Compound, Symmetry, System, Theory, Result
ThHfSi2O8, "I-4m2, tetragonal", -, AM05, theoretical widest gap in the density of states around E_F 4.610 eV; theoretical energy gap between occupied and unoccupied states 4.610 eV
NbSi2, -, "(0001) film, about 13 Å thick, with Mo for the outermost Nb", DFT (PBE), work function Φ 4.43 eV